DFT results

r2SCAN+rVV10 run on hexagonal Pt2Te in P63/mmc, #194 finished: E_form = -0.18 eV/atom
r2SCAN run on orthorhombic Ba2LaCu3O7 finished: average volume per atom = 13.8 Å³/atom
r2SCAN run on tetragonal MnFePd6 in P4/mmm, #123 finished: maximum local magnetic moment = 4.15 μB, magnetization = 0.93 T, Fermi-level spin polarization magnitude = 45 %, min(E_non-FM) − EFM = 66 meV per magnetic atom
r2SCAN, against HSE06's band edges run on orthorhombic Ag2GeO3 in P212121, #19, H_{i} center finished: formation energy of H_i⁺ at the VBM = -0.67 eV
HSE06 run on tetragonal CuCd2GaTe4 in I-42m, #121 finished: E_form = -0.49 eV/atom
r2SCAN run on tetragonal LaPt2Zn4 in P42/mnm, #136, neutral V_{Zn} center, at the Zn-rich extreme finished: formation energy = 1.33 eV
r2SCAN run on cubic PdSnS in P213, #198 finished: density = 7.26 g/cc, decomposition energy ΔEd (compound minus competing phases) = -28 meV/atom, cohesion energy = 3.98 eV/atom
r2SCAN+rVV10 run on monoclinic AgAlP2S6 in C2, #5 finished: density = 3.19 g/cc, decomposition energy ΔEd (compound minus competing phases) = -14 meV/atom, cohesion energy = 3.77 eV/atom
r2SCAN run on orthorhombic ZrNiIr(112) surface in Imma, #74, ISPIN = 1 finished: vacuum work function = 4.28 eV
an optimally tuned hybrid (PBE-based, with a spin-orbit correction) run on BaAu2SnS4 in C2221 finished: calculated direct–fundamental bandgap difference (optimally tuned hybrid functional) = 0.35 eV
r2SCAN run on rhombohedral Zn2GeO4(10-10) surface in R-3, #148 finished: surface energy per unit area = 1.12 J/m^2
r2SCAN+rVV10 run on AgIn3As2Te2 in P-4m2, (001) surface finished: E_vac − E_VBM = 5.53 eV
GLLB-SC run on Ag2Al2TeSe3 in C2 finished: calculated offset of the lowest direct bandgap above the fundamental bandgap with the GLLB-SC functional = 0.00 eV
a fit to the RPA's screening (on r2SCAN's bands) run on defect chalcopyrite CdAl2Te4 in I-4, #82 finished: range-separation parameter of the model dielectric function = 1.14 Å⁻¹
r2SCANh run on triclinic ordered BeSn0.875Si0.125As1.5P0.5 in P1, #1 finished: calculated band-gap energy = 1.49 eV
r2SCAN+D4 run on orthorhombic ScAsTe in Pnma, #62 finished: average volume per atom = 22.2 Å³/atom